Relaxed structures from a DFT study of these cases:
- an O vacancy with added 2 H near the interface of orthorhombic Hf0.5Zr0.5O2(100) on amorphous SiO2
- an O vacancy near the interface of orthorhombic Hf0.5Zr0.5O2(100) on amorphous SiO2

They can include metastable forms and reference structures, such as a clean host or a free molecule. Learned potentials proposed many of the starting structures, and made any amorphous part.

A periodic cell (H2Hf25O173Si37Zr25, charge +2), relaxed in r2SCAN:
262
Lattice="11.3069 0 0 0.0483 11.343 0 0 0 25.8547" pbc="T T T"
O 11.171 10.268 0.023
O 6.721 1.06 0.142
O 2.852 5.999 0.136
O 4.919 7.654 0.21
O 9.295 1.861 0.267
O 0.321 6.755 0.302
O 7.246 8.821 0.256
O 4.864 4.098 0.397
O 2.434 10.912 0.353
Zr 2.428 1.826 0.921
Zr 9.108 4.097 0.917
Hf 1.079 4.948 0.901
Hf 3.54 9.288 1.03
Zr 11.291 8.591 1.154
Zr 6.83 10.687 1.243
Hf 5.914 2.762 1.337
Zr 4.634 5.837 1.251
Hf 10.464 0.595 1.411
Hf 8.229 7.381 1.384
O 8.795 10.713 1.734
O 4.26 1.571 1.763
O 10.913 3.674 1.811
O 6.581 6.184 1.848
O 1.852 8.432 1.883
O 0.939 1.075 2.44
O 7.692 3.308 2.415
O 2.037 3.402 2.428
O 5.34 10.073 2.402
O 9.921 7.908 2.543
O 8.892 5.596 2.582
O 6.499 1.007 2.732
O 3.232 5.58 2.656
O 4.164 7.915 2.651
O 11.043 10.216 2.672
O 0.713 6.107 2.94
O 5.3 3.995 3.012
O 7.497 8.636 2.982
O 3.022 10.711 3.008
O 9.79 1.603 3.097
Zr 4.611 0.491 3.587
Zr 0.272 2.839 3.585
Zr 7.058 5.1 3.626
Zr 2.425 7.313 3.594
Zr 9.269 9.678 3.69
Hf 5.654 8.575 3.942
Hf 1.266 10.869 3.947
Hf 7.957 1.805 3.993
Hf 3.437 4.071 3.993
Hf 10.312 6.285 3.993
O 3.508 1.974 4.443
O 10.336 4.226 4.509
O 5.827 6.514 4.479
O 1.262 8.781 4.508
O 8.114 11.091 4.532
O 0.521 1.261 5.002
O 5.083 10.326 5.025
O 7.311 3.547 5.057
O 2.77 5.803 5.13
O 9.586 8.078 5.059
O 1.683 3.546 5.215
O 8.477 5.821 5.237
O 6.194 1.29 5.329
O 3.955 8.072 5.268
O 10.718 10.361 5.253
O 4.693 4.24 5.724
O 0.191 6.507 5.728
O 6.973 8.796 5.688
O 2.492 11.063 5.704
O 9.176 2.01 5.753
Zr 2.349 1.784 6.23
Zr 0.092 8.615 6.243
Zr 9.125 4.074 6.272
Zr 4.6 6.334 6.264
Zr 6.863 10.881 6.268
Hf 10.36 0.598 6.548
Hf 5.883 2.873 6.638
Hf 1.381 5.121 6.638
Hf 8.14 7.424 6.582
Hf 3.677 9.671 6.595
O 6.459 6.224 7.132
O 4.168 1.726 7.18
O 10.971 3.96 7.162
O 1.939 8.566 7.157
O 8.684 10.826 7.19
O 0.82 1.111 7.542
O 7.638 3.445 7.725
O 3.157 5.648 7.716
O 9.909 7.96 7.669
O 5.42 10.232 7.664
O 11.043 10.207 7.816
O 2.051 3.352 7.891
O 8.828 5.676 7.894
O 4.304 7.973 7.875
O 6.553 1.15 7.99
O 9.764 1.747 8.415
O 5.268 3.956 8.438
O 0.762 6.24 8.371
O 7.542 8.567 8.352
O 3.086 10.822 8.379
Zr 0.236 2.747 8.81
Zr 6.979 5.226 8.913
Zr 2.525 7.432 8.865
Zr 9.235 9.762 8.891
Zr 4.755 0.655 8.956
Hf 1.239 10.772 9.11
Hf 10.226 6.491 9.182
Hf 7.926 1.956 9.339
Hf 3.454 4.05 9.309
Hf 5.724 8.727 9.282
O 5.736 6.623 9.717
O 1.208 8.743 9.672
O 10.296 4.285 9.86
O 8.325 0.016 10.043
O 0.721 1.174 10.045
O 3.523 2.009 9.995
O 2.759 5.832 10.292
O 9.639 8.181 10.271
O 5.187 10.476 10.258
O 7.362 3.694 10.445
O 10.735 10.409 10.372
H 11.034 4.164 10.488
O 8.455 5.986 10.463
O 6.167 1.479 10.633
O 1.502 3.617 10.575
O 3.907 8.207 10.56
O 0.034 6.515 11.049
O 7.069 9.003 10.952
O 4.674 4.321 11.058
O 2.284 10.808 11.146
Zr 4.519 6.423 11.446
Zr 2.189 1.506 11.499
Zr 0.153 8.714 11.467
Hf 9.931 0.448 11.641
Zr 8.934 4.337 11.673
Zr 6.731 11.01 11.707
Hf 1.356 5.297 11.809
Hf 8.254 7.614 11.863
Hf 5.893 3.047 12.133
O 6.427 6.434 12.196
O 1.829 8.208 12.331
Hf 3.369 9.486 12.331
O 0.269 1.557 12.515
O 10.888 4.112 12.493
O 8.464 11.175 12.635
O 3.001 5.875 12.905
O 9.933 8.201 12.92
O 3.463 1.061 12.988
O 10.98 10.388 12.954
O 8.778 5.875 13.131
O 5.144 10.427 13.098
O 6.068 1.296 13.175
O 4.623 7.78 13.2
O 1.874 3.408 13.273
O 7.414 3.894 13.268
Si 0.269 2.922 13.355
O 7.301 8.369 13.546
O 4.528 3.484 13.587
Si 6.123 7.316 13.604
Si 4.767 0.532 13.82
O 0.832 5.984 13.939
Si 10.35 9.343 14.04
H 0.139 6.612 14.187
O 2.697 9.917 14.177
Si 7.766 5.216 14.251
Si 3.161 3.547 14.404
Si 2.416 6.222 14.421
O 6.45 6.11 14.674
O 11.004 2.705 14.794
O 0.331 8.702 14.799
O 9.212 9.626 15.14
O 2.917 4.93 15.224
Si 1.882 9.02 15.223
O 2.594 7.541 15.277
O 4.72 0.689 15.437
O 2.84 2.383 15.472
O 8.625 4.98 15.581
O 0.296 0.303 15.934
Si 11.024 1.796 16.139
Si 4.066 1.856 16.401
O 9.495 7.354 16.433
O 9.47 1.637 16.526
O 5.032 3.167 16.565
Si 9.184 8.95 16.639
O 1.751 9.636 16.719
Si 9.38 5.78 16.798
O 10.796 5.035 17.046
O 0.54 2.662 17.225
Si 0.484 10.556 17.159
O 7.473 3.062 17.363
O 7.758 9.134 17.421
O 10.424 9.687 17.394
Si 8.701 2.161 17.845
Si 6.017 3.573 17.796
O 3.614 1.415 17.893
Si 11.095 3.808 18.094
O 6.094 5.149 18.192
O 8.644 5.58 18.194
O 0.682 0.089 18.492
O 8.159 0.878 18.638
O 9.755 3.079 18.677
Si 7.046 8.909 18.9
O 5.532 2.717 19.072
Si 7.322 5.807 19.067
O 5.431 9.039 19.165
O 0.696 4.307 19.302
O 7.299 7.383 19.32
Si 4.211 1.835 19.369
O 1.257 6.887 19.653
O 7.747 9.958 19.904
Si 8.436 0.043 19.989
O 0.611 9.389 19.965
Si 0.289 10.953 19.98
O 4.658 0.505 20.14
O 10.041 11.165 20.215
Si 1.156 5.425 20.347
O 3.264 2.656 20.412
O 3.08 8.681 20.424
O 7.466 5.059 20.48
Si 1.534 8.223 20.534
Si 4.682 8.764 20.603
O 2.624 5.11 20.915
O 1.006 0.435 21.115
O 7.924 0.932 21.208
O 5.069 4.361 21.201
O 5.209 7.416 21.338
Si 3.555 3.916 21.427
O 0.164 5.507 21.63
Si 4.673 0.129 21.721
Si 6.559 4.605 21.737
O 5.065 9.906 21.693
O 0.997 7.951 22.047
O 7.18 3.247 22.321
O 3.254 0.378 22.395
Si 7.208 1.648 22.427
Si 1.686 0.636 22.549
O 5.726 1.026 22.556
Si 0.415 6.62 22.789
O 6.465 5.749 22.882
Si 5.452 7.014 22.89
O 3.365 3.689 23.028
O 1.396 2.118 23.138
O 4.061 6.704 23.64
O 10.368 6.753 23.658
O 6.169 8.213 23.739
O 1.196 10.908 23.655
O 8.085 1.356 23.766
O 1.58 6.225 23.827
Si 2.506 2.841 24.108
Si 2.791 6.945 24.64
O 3.315 1.73 24.949
Si 10.173 6.427 25.244
O 2.615 8.469 25.166
Si 5.872 8.671 25.237
Si 1.124 11.093 25.238
Si 7.922 1.885 25.256
O 1.862 3.57 25.467
O 10.671 4.774 25.493
O 7.433 3.389 25.622
O 5.201 10.099 25.623
O 0.586 1.22 25.771
O 8.63 5.882 25.812
O 9.671 7.976 25.841

A periodic cell (H2Hf25O173Si37Zr25, charge +2), relaxed in r2SCAN:
262
Lattice="11.3069 0 0 0.0483 11.343 0 0 0 25.8547" pbc="T T T"
O 11.172 10.269 0.018
O 2.856 5.995 0.149
O 6.722 1.054 0.154
O 4.929 7.644 0.205
O 7.251 8.817 0.248
O 9.295 1.861 0.277
O 0.322 6.749 0.305
O 4.859 4.084 0.416
O 2.435 10.905 0.354
Zr 2.435 1.821 0.922
Zr 9.109 4.094 0.922
Hf 1.08 4.941 0.901
Hf 3.544 9.279 1.023
Zr 11.293 8.589 1.146
Zr 6.832 10.676 1.245
Zr 4.638 5.832 1.256
Hf 10.469 0.593 1.413
Hf 5.918 2.753 1.354
Hf 8.231 7.374 1.376
O 8.797 10.711 1.735
O 4.263 1.559 1.769
O 10.916 3.662 1.813
O 6.589 6.169 1.847
O 1.853 8.427 1.878
O 0.945 1.067 2.44
O 7.701 3.3 2.43
O 2.038 3.396 2.435
O 5.341 10.069 2.403
O 9.923 7.901 2.534
O 8.9 5.587 2.574
O 4.167 7.906 2.638
O 6.506 1.002 2.747
O 3.25 5.565 2.669
O 11.044 10.209 2.665
O 0.719 6.092 2.935
O 5.308 3.97 3.032
O 7.496 8.636 2.969
O 3.029 10.697 3.01
O 9.796 1.594 3.111
Zr 4.613 0.489 3.596
Zr 0.277 2.834 3.584
Zr 7.061 5.093 3.628
Zr 2.429 7.301 3.585
Zr 9.267 9.67 3.679
Hf 5.652 8.57 3.937
Hf 1.277 10.848 3.935
Hf 7.963 1.798 4.01
Hf 3.442 4.051 4.006
Hf 10.315 6.28 3.983
O 3.496 1.957 4.452
O 10.342 4.219 4.515
O 5.826 6.509 4.468
O 1.258 8.76 4.498
O 8.129 11.087 4.542
O 0.521 1.244 4.993
O 9.585 8.069 5.045
O 5.074 10.32 5.026
O 7.317 3.54 5.078
O 2.761 5.791 5.129
O 1.681 3.53 5.238
O 8.472 5.819 5.209
O 10.729 10.338 5.241
O 6.2 1.278 5.343
O 3.951 8.063 5.253
O 4.696 4.232 5.731
O 0.177 6.491 5.73
O 6.971 8.795 5.673
O 2.469 11.051 5.71
O 9.189 2.005 5.791
Zr 0.091 8.593 6.248
Zr 2.318 1.77 6.262
Zr 9.126 4.086 6.272
Zr 4.593 6.329 6.262
Zr 6.867 10.864 6.277
Hf 10.401 0.574 6.493
Hf 5.886 2.865 6.647
Hf 1.389 5.118 6.639
Hf 8.143 7.415 6.565
Hf 3.666 9.655 6.583
O 6.45 6.216 7.118
O 1.935 8.535 7.134
O 4.146 1.74 7.179
O 10.954 3.941 7.193
O 8.686 10.831 7.195
O 0.786 1.151 7.568
O 3.172 5.648 7.707
O 9.898 7.959 7.657
O 5.403 10.221 7.662
O 7.67 3.413 7.76
O 8.813 5.686 7.842
O 11.032 10.221 7.819
O 2.037 3.397 7.939
O 4.291 7.975 7.868
O 6.512 1.14 7.999
O 7.52 8.557 8.327
O 5.295 3.933 8.446
O 0.767 6.232 8.363
O 3.057 10.819 8.357
O 9.748 1.705 8.472
Zr 4.709 0.627 8.944
Zr 6.981 5.247 8.909
Zr 2.514 7.432 8.869
Zr 9.205 9.719 8.886
Zr 0.264 2.961 8.957
H 10.03 1.013 9.086
Hf 1.216 10.821 9.115
Hf 10.223 6.431 9.185
Hf 3.488 4.047 9.326
Hf 5.705 8.718 9.282
Hf 7.769 1.993 9.413
O 5.7 6.618 9.699
O 1.21 8.775 9.653
O 10.314 4.351 9.859
O 8.345 0.061 10.039
O 3.517 1.979 9.975
O 0.624 1.231 10.057
O 2.74 5.82 10.27
O 9.646 8.166 10.253
O 5.158 10.469 10.272
O 8.415 6.011 10.402
O 10.707 10.429 10.367
O 7.326 3.726 10.472
O 1.606 3.567 10.607
O 3.894 8.207 10.557
O 6.155 1.482 10.655
O 7.097 9.024 10.907
O 4.668 4.315 11.076
O 0.036 6.555 11.053
O 2.256 10.842 11.117
Zr 0.149 8.723 11.45
Zr 2.177 1.532 11.506
Zr 9.067 4.32 11.537
Zr 4.484 6.414 11.453
Hf 9.925 0.449 11.683
Zr 6.722 10.989 11.721
Hf 1.279 5.242 11.769
Hf 8.258 7.597 11.838
Hf 5.917 3.083 12.189
O 6.41 6.437 12.164
O 1.824 8.261 12.324
Hf 3.363 9.517 12.303
O 10.903 4.069 12.538
O 0.273 1.53 12.561
O 8.439 11.191 12.655
O 2.927 5.866 12.855
O 9.924 8.207 12.908
O 3.46 1.052 12.975
O 8.8 5.86 13.036
O 10.962 10.392 12.956
O 5.148 10.424 13.102
O 6.059 1.301 13.179
O 4.61 7.757 13.201
O 1.881 3.371 13.29
O 7.451 3.871 13.279
Si 0.279 2.893 13.405
O 7.287 8.382 13.496
O 4.53 3.499 13.612
Si 6.126 7.307 13.58
Si 4.761 0.534 13.818
O 0.788 5.98 13.914
Si 10.342 9.336 14.036
Si 7.823 5.21 14.193
H 0.077 6.58 14.175
O 2.706 9.933 14.16
Si 3.155 3.551 14.416
Si 2.372 6.221 14.38
O 6.511 6.111 14.64
O 11.013 2.694 14.845
O 0.331 8.715 14.788
O 9.21 9.62 15.144
O 2.891 4.946 15.202
O 2.583 7.538 15.23
Si 1.889 9.021 15.193
O 4.712 0.691 15.435
O 2.836 2.39 15.488
O 8.702 5.004 15.52
O 0.319 0.296 15.952
Si 11.03 1.776 16.181
Si 4.067 1.857 16.403
O 9.537 7.359 16.433
O 9.477 1.6 16.569
O 5.027 3.173 16.558
Si 9.207 8.948 16.645
O 1.777 9.614 16.7
Si 9.405 5.781 16.775
O 10.81 5.028 17.063
Si 0.521 10.535 17.16
O 0.535 2.64 17.276
O 7.476 3.084 17.328
O 7.781 9.125 17.429
O 10.449 9.686 17.396
Si 6.02 3.586 17.779
O 3.629 1.411 17.896
Si 8.682 2.172 17.853
Si 11.088 3.804 18.117
O 6.086 5.16 18.181
O 8.628 5.587 18.15
O 0.761 0.042 18.499
O 8.088 0.92 18.661
O 9.733 3.092 18.689
Si 7.06 8.907 18.905
Si 7.324 5.81 19.048
O 5.546 2.728 19.06
O 5.444 9.04 19.166
O 0.688 4.301 19.325
O 7.309 7.382 19.332
Si 4.231 1.84 19.366
O 1.26 6.886 19.665
O 7.762 9.961 19.904
Si 8.431 0.057 19.98
O 0.572 9.375 20.019
Si 0.297 10.949 19.976
O 4.688 0.514 20.139
O 10.048 11.214 20.126
O 3.278 2.655 20.407
Si 1.161 5.423 20.358
O 3.075 8.702 20.405
O 7.475 5.047 20.455
Si 1.536 8.222 20.548
Si 4.68 8.77 20.596
O 2.63 5.106 20.921
O 0.991 0.435 21.124
O 7.955 0.905 21.241
O 5.077 4.36 21.197
O 5.189 7.416 21.335
Si 3.565 3.912 21.427
O 0.171 5.502 21.642
Si 4.681 0.133 21.718
Si 6.572 4.602 21.718
O 5.064 9.908 21.69
O 1.039 7.934 22.071
O 7.193 3.244 22.305
O 3.257 0.385 22.38
Si 7.218 1.645 22.432
Si 1.688 0.637 22.547
O 5.734 1.026 22.559
Si 0.432 6.608 22.802
O 6.481 5.753 22.859
Si 5.454 7.007 22.881
O 3.379 3.679 23.028
O 1.401 2.118 23.14
O 4.071 6.681 23.644
O 10.38 6.751 23.661
O 6.167 8.209 23.73
O 1.208 10.907 23.656
O 8.086 1.364 23.779
O 1.589 6.198 23.845
Si 2.515 2.837 24.108
Si 2.801 6.93 24.644
O 3.318 1.722 24.949
Si 10.176 6.421 25.244
O 2.624 8.457 25.161
Si 5.876 8.665 25.23
Si 1.127 11.093 25.238
Si 7.92 1.883 25.269
O 1.872 3.565 25.468
O 10.673 4.766 25.497
O 7.429 3.386 25.639
O 5.203 10.091 25.622
O 0.59 1.219 25.773
O 8.633 5.876 25.806
O 9.674 7.971 25.836

A periodic cell (H2Hf25O173Si37Zr25, charge +2), relaxed in r2SCAN:
262
Lattice="11.3069 0 0 0.0483 11.343 0 0 0 25.8547" pbc="T T T"
O 11.177 10.251 0.023
O 2.852 5.983 0.146
O 6.73 1.028 0.16
O 4.933 7.632 0.204
O 7.255 8.805 0.24
O 9.303 1.839 0.275
O 0.324 6.738 0.296
O 4.862 4.065 0.412
O 2.438 10.892 0.359
Zr 2.433 1.805 0.929
Zr 9.116 4.072 0.915
Hf 1.08 4.933 0.914
Hf 3.546 9.264 1.022
Zr 11.292 8.571 1.149
Zr 4.639 5.816 1.248
Hf 5.919 2.732 1.349
Zr 6.838 10.652 1.257
Hf 10.471 0.574 1.418
Hf 8.229 7.355 1.367
O 8.804 10.696 1.734
O 4.262 1.542 1.773
O 10.923 3.64 1.814
O 6.592 6.146 1.837
O 1.853 8.414 1.873
O 0.949 1.042 2.45
O 7.704 3.276 2.421
O 2.043 3.368 2.446
O 5.333 10.053 2.406
O 9.919 7.88 2.525
O 8.908 5.562 2.557
O 4.166 7.884 2.627
O 3.249 5.543 2.657
O 11.042 10.191 2.68
O 6.504 0.98 2.752
O 0.724 6.075 2.915
O 7.492 8.633 2.947
O 5.312 3.946 3.026
O 3.026 10.679 3.026
O 9.801 1.577 3.107
Zr 4.611 0.471 3.599
Zr 0.282 2.805 3.591
Zr 7.07 5.064 3.615
Zr 2.432 7.289 3.58
Zr 9.268 9.647 3.682
Hf 5.647 8.559 3.929
Hf 7.969 1.775 4.008
Hf 3.448 4.027 3.997
Hf 10.322 6.257 3.97
Hf 1.274 10.828 3.953
O 5.832 6.495 4.445
O 3.512 1.935 4.47
O 10.358 4.198 4.509
O 1.256 8.741 4.492
O 8.133 11.066 4.539
O 0.524 1.224 5.018
O 9.594 8.041 5.016
O 5.074 10.309 5.04
O 7.322 3.513 5.067
O 2.776 5.77 5.111
O 1.695 3.505 5.238
O 8.482 5.782 5.173
O 3.949 8.057 5.238
O 10.736 10.312 5.284
O 6.216 1.255 5.36
O 6.979 8.785 5.634
O 4.698 4.202 5.727
O 0.198 6.476 5.708
O 2.47 11.038 5.726
O 9.206 1.974 5.767
Zr 4.607 6.312 6.23
Zr 2.336 1.754 6.283
Zr 9.133 4.045 6.254
Zr 0.098 8.568 6.263
Zr 6.88 10.842 6.27
Hf 10.413 0.557 6.535
Hf 8.151 7.387 6.51
Hf 1.41 5.098 6.621
Hf 3.669 9.655 6.589
Hf 5.875 2.837 6.659
O 6.456 6.177 7.071
O 1.953 8.528 7.121
O 4.159 1.692 7.216
O 10.975 3.958 7.184
O 8.679 10.804 7.203
O 0.823 1.125 7.605
O 9.894 7.924 7.596
O 7.649 3.401 7.744
O 3.198 5.634 7.692
O 5.421 10.211 7.702
O 8.81 5.648 7.782
O 4.331 7.962 7.822
O 2.054 3.388 7.943
O 10.997 10.227 7.929
O 6.517 1.12 8.047
O 7.509 8.489 8.231
O 0.809 6.239 8.328
O 9.767 1.793 8.376
O 3.071 10.783 8.404
O 5.294 3.925 8.451
Zr 2.575 7.408 8.837
Zr 6.978 5.238 8.869
Zr 9.101 9.691 8.933
Zr 4.735 0.588 9.01
H 9.811 1.02 8.977
Zr 0.266 2.939 8.956
Hf 10.25 6.361 9.073
Hf 5.713 8.711 9.235
Hf 1.205 10.813 9.179
Hf 3.491 4.046 9.339
Hf 7.777 2.021 9.424
O 5.724 6.63 9.649
O 1.285 8.753 9.641
O 10.279 4.324 9.804
O 8.686 0.198 9.921
O 3.562 1.988 9.986
O 0.551 1.223 10.11
O 9.748 8.095 10.127
O 2.78 5.824 10.27
O 8.419 6.042 10.333
O 5.192 10.404 10.392
O 7.343 3.753 10.477
O 3.919 8.202 10.494
O 1.624 3.557 10.616
O 7.436 9.246 10.589
O 10.855 10.328 10.64
O 6.239 1.425 10.705
O 0.035 6.467 10.985
O 4.727 4.332 11.091
O 2.333 10.915 11.116
Zr 4.497 6.436 11.439
Zr 0.232 8.5 11.369
Zr 2.204 1.595 11.508
Zr 9.102 4.386 11.505
Hf 9.996 0.57 11.615
Hf 8.324 7.695 11.646
Hf 1.334 5.268 11.873
Zr 6.703 10.869 11.917
O 6.468 6.708 12.062
Hf 5.965 3.114 12.216
O 1.9 8.238 12.294
Hf 3.378 9.565 12.295
O 10.896 4.069 12.518
O 8.397 0.053 12.556
O 0.332 1.574 12.602
O 9.867 8.595 12.731
O 3.087 5.884 12.865
O 3.456 1.165 13.012
O 8.872 6.08 12.961
O 4.616 7.921 13.128
O 7.171 8.847 13.111
O 6.074 1.348 13.25
O 7.427 4.128 13.243
O 5.073 10.511 13.225
O 1.917 3.416 13.287
Si 0.314 2.958 13.424
Si 6.17 7.63 13.428
O 10.749 10.824 13.487
O 4.576 3.534 13.653
O 0.839 5.963 13.742
Si 4.734 0.654 13.879
Si 7.884 5.471 14.126
Si 10.217 9.376 14.112
O 2.566 9.998 14.097
H 0.088 11.267 14.065
Si 2.307 6.228 14.329
Si 3.183 3.623 14.434
O 6.698 6.556 14.543
O 0.251 8.763 14.734
O 11.047 2.746 14.864
Si 1.822 9.02 15.136
O 2.898 5.007 15.212
O 2.548 7.574 15.155
O 9.031 9.454 15.182
O 4.682 0.762 15.495
O 2.824 2.466 15.509
O 8.678 5.157 15.485
O 0.336 0.35 15.935
Si 11.036 1.832 16.196
Si 4.031 1.931 16.451
O 9.48 1.64 16.562
O 5.003 3.233 16.618
O 9.612 7.377 16.614
Si 9.17 8.928 16.731
O 1.721 9.612 16.651
Si 9.41 5.79 16.806
O 10.776 4.974 17.079
Si 0.511 10.565 17.144
O 0.542 2.634 17.324
O 7.467 3.093 17.355
O 10.398 9.789 17.357
O 7.753 9.109 17.508
Si 6.017 3.602 17.831
O 3.587 1.464 17.934
Si 8.671 2.168 17.863
Si 11.071 3.787 18.161
O 8.605 5.555 18.162
O 6.078 5.17 18.252
O 0.765 0.051 18.49
O 8.088 0.887 18.635
O 9.723 3.059 18.73
Si 7.05 8.89 18.984
O 5.554 2.715 19.098
Si 7.336 5.802 19.102
O 5.433 9.004 19.202
Si 4.223 1.847 19.399
O 0.679 4.287 19.358
O 7.343 7.372 19.417
O 1.245 6.873 19.669
Si 8.427 0.064 19.983
O 0.562 9.368 19.979
O 7.736 9.975 19.964
Si 0.296 10.946 19.966
O 4.666 0.499 20.144
O 10.046 11.206 20.116
Si 1.161 5.417 20.375
O 3.052 8.689 20.42
O 3.283 2.658 20.451
O 7.497 5.017 20.496
Si 1.51 8.216 20.542
Si 4.652 8.745 20.623
O 2.634 5.113 20.935
O 0.994 0.413 21.125
O 7.974 0.963 21.218
O 5.082 4.367 21.23
O 5.166 7.391 21.353
Si 3.568 3.923 21.457
Si 4.674 0.117 21.724
O 0.167 5.495 21.654
O 5.037 9.889 21.707
Si 6.579 4.594 21.757
O 0.992 7.946 22.061
O 3.257 0.387 22.392
Si 7.224 1.636 22.441
O 7.177 3.236 22.365
Si 1.686 0.63 22.552
O 5.749 0.994 22.551
Si 0.417 6.613 22.803
O 6.495 5.756 22.884
Si 5.452 6.996 22.897
O 1.398 2.112 23.142
O 3.37 3.688 23.055
O 4.075 6.658 23.661
O 10.367 6.738 23.661
O 6.158 8.213 23.727
O 1.207 10.898 23.659
O 8.092 1.326 23.781
O 1.587 6.213 23.833
Si 2.509 2.828 24.12
Si 2.8 6.922 24.647
O 3.314 1.708 24.953
Si 10.175 6.406 25.244
O 2.631 8.451 25.158
Si 5.875 8.659 25.231
Si 1.131 11.078 25.243
Si 7.927 1.855 25.27
O 1.869 3.551 25.482
O 10.679 4.754 25.499
O 7.434 3.359 25.632
O 5.204 10.082 25.63
O 0.592 1.203 25.779
O 8.632 5.856 25.797
O 9.672 7.955 25.834
